Calculated properties

| Crystal | System | Theory | Remark | Result |
|---|---|---|---|---|
| amorphous Si3N4 with surface densities of 4.3 NH2 and 4.3 NH per nm² | tricarbonyl(trimethylenemethane)ruthenium adsorbed on a full inhibitor layer of trichloro(propyl)silane (bound by Si(nPr)Cl3 + H* → SiC3H7Cl2* + HCl; 2.6 per nm²), less one molecule per cell,, 10 Pa gas pressure, 1.16 nm² cell | transition-state theory on optB88-vdW//r2SCAN+rVV10 | not checked against measurements; one patch of a glass that a learned potential made; the slab has a lower form; with estimated vibrations | log10 of the equilibrium fractional coverage by the intact molecule, ignoring reactions (250 °C) -8.1 |
| Al SIA migration along the Σ5(310)[001] STGB in RuAl (CsCl prototype) | - | r2SCAN meta-GGA | not checked against measurements | migration barrier (along [001]) 1.71 eV |
| hydroxylated hexagonal La2O3(0001) surface with 10.0 OH/nm² | reaction O-Hf(C5H5)(NMe2)2* + H2O → O-Hf(C5H5)(NMe2)(OH)* + HNMe2 (co-reactant's ligand exchange; following O-H* + HfCp(NMe2)3 → O-Hf(C5H5)(NMe2)2* + HNMe2; the grafted Hf is bonded to one O and one OH of the surface), in-plane supercell area 1.20 nm² | ωB97M-V//r2SCAN+rVV10 | r2SCAN+rVV10 missed its lab check on barriers; includes a rearrangement after desorption; the barrier may be largely the molecule's release from another site | overall barrier (largest rise from any state to a later one, desorption included) 0.25 eV |
| complex of one oxygen vacancy and 2 hydrogen atoms near the a-Al2O3/a-InGaZnO4 interface | 1.5 Å into the a-InGaZnO4 from interface 1 | r2SCAN meta-GGA | one site in one model; shallow levels aren't counted; the passivant doesn't stay bonded at the defect; includes a wider rearrangement of the stack | stable charge across the gap of amorphous InGaZnO4 4 e |
| gas-phase dissociative electron attachment e⁻ + InMe(NH3) → InMe⁻ + NH3 | - | CCSD(T)//ωB97X-D3(BJ) | not checked against measurements | thermochemical threshold energy at 0 K 0.15 eV |
| Ti–N bond cleavage in Ti(OH)3-NH2 (a cluster model of an oxidized titanium nitride surface) by HCl in aqueous solution | 3 extra explicit H2O, [preassociated etchant] = 1 M, via initial coordination of the entering group to the metal | PBE0-D3(BJ)/SMD//B3LYP-D4 | this method missed its lab check; the change with temperature is unreliable; a lower path may exist; the metal has fewer neighbors than in many solids, so may react far more easily than its film; the metal may hold too few waters; ωB97M-V's barriers on metals are below measured ones | log10 of the Eyring rate per bond in s⁻¹ (80 °C, 1 mol/L of preassociated etchant) -2.2 |
| pair of neutral H and Mn atoms in vacuum | lowest-energy state found, μ > 0 for Mn(δ+) polarity | scalar-relativistic r2SCAN | - | dipole moment (0.05 Å apart) 0.33 D; dipole moment (0.07 Å apart) 0.45 D; dipole moment (0.1 Å apart) 0.51 D; dipole moment (0.125 Å apart) 0.54 D; dipole moment (0.15 Å apart) 0.58 D; dipole moment (0.2 Å apart) 0.67 D |
| SiO on Al/Ni-terminated NiAl(110) | - | RPBE//rev-vdW-DF2 | the same calculation in rev-vdW-DF2 missed its lab check on binding energies | harmonic free energy of adsorption at 10 Pa (200 °C) -0.44 eV; harmonic free energy of adsorption at 10 Pa (300 °C) -0.20 eV; harmonic free energy of adsorption at 10 Pa (400 °C) 0.04 eV |
| Si3≡Si• dangling bond near the SiO2/Si(001) interface, model 3 | 0.8 Å into the Si from interface 2, total charge +1, reaction: Si-H + H on an anion → bare Si + H2 | HISS + transition-state theory with a kT/h prefactor | one path at one site in one model; the H2 is bound to the site; the same calculation in HSE06 missed its lab check | log10 of the zero-point-corrected reverse rate per second (at 125 °C) 9.1; log10 of the zero-point-corrected reverse rate per second (at 400 °C) 10.9 |
| cubic BN | point defect W_i, Δμi = 0 for all elements, relative to the elemental phases | HSE06 hybrid DFT | a lower state may be missing; a hybrid suits this metal reservoir poorly; not checked against measurements | formation energy with Fermi level at valence band top (charge +3) 13.43 eV |
| breaking of the silicon-silicon bond in Si(SiH3)F2-SiH3 (a molecular model of silicon) by HF under aqueous conditions | 4 additional explicit water molecules, 1 M etchant, associative mechanism | ωB97M-V/SMD//B3LYP-D4 | this method missed its lab check; the change with temperature is unreliable | Gibbs energy barrier at 80 °C (largest rise from the reactants or any minimum reached first) 73.4 kJ/mol; log10 of the Eyring rate per bond in s⁻¹ (80 °C, 1 mol/L of etchant) 2.0 |
| Cl-covered Si(001)-2×1 | reaction Si2H6(g) + Cl* → SiH3* + SiH3Cl(g) (exchange with a surface group; the two bonds swap partners) at a surface Ge atom next to Ge, 2.36 nm² cell | ωB97M-V//r2SCAN+rVV10 | not checked against measurements | activation barrier (from the adsorbed state) 2.13 eV; transition-state energy (relative to the separated reactants) 1.87 eV; reverse barrier (from the adsorbed products) 2.73 eV |
| Si at the coincidence interface of Mo(110) with β-Si3N4(0001) | substituting for Mo 1.1 Å from the interface plane, one solute atom per 1.05 nm², matched at 15:2 surface cells, rotated by 19.5°, Si3N4 strained by 3.6% and 1.5% | r2SCAN meta-GGA | not checked against measurements; an idealized interface, with no sites tried inside the Si3N4 | segregation energy from a substitutional site in bulk Mo (negative if bound) -0.58 eV |
| bond-breaking step that turns adsorbed CH3CH(CH3)NCCHN into adsorbed CH3C(CH3)NCCHN plus hydrogen adatom on Al/Co-terminated CoAl(110) | - | harmonic transition-state theory on optB88-vdW//rev-vdW-DF2 | the same calculation in rev-vdW-DF2 missed its lab check on barriers | log10 of the forward rate constant in s⁻¹ (200 °C) 5.9; log10 of the forward rate constant in s⁻¹ (300 °C) 7.1; log10 of the forward rate constant in s⁻¹ (400 °C) 7.9; log10 of the backward rate constant in s⁻¹ (300 °C, per site at unit coverages) 0.7 |
| (100) ScF3 at the fivefold site | top Sc atom (originally bonded to 5 F) carrying 1 C2H5 (the surface has 1 F fewer), 1.62 nm² slab cell | r2SCAN+rVV10 | - | Bader charge of the Sc atom 2.17 e; total Bader charge of the ligands -0.55 e; outward displacement of the Sc atom 0.18 Å; length of the Sc atom's shortest bond to the surface 2.04 Å; number of the Sc atom's remaining bonds to the surface 5 |
| clean Cu(111) surface | reaction Hthd → thd* + H* (by O-H scission; Hthd = 2,2,6,6-tetramethyl-3,5-heptanedione (enol)), in-plane cell area 1.48 nm² | RPBE//r2SCAN+rVV10 | r2SCAN+rVV10 missed its lab check on barriers | activation barrier (from the adsorbed state) 1.29 eV; transition-state energy (relative to the separated reactants) 2.16 eV |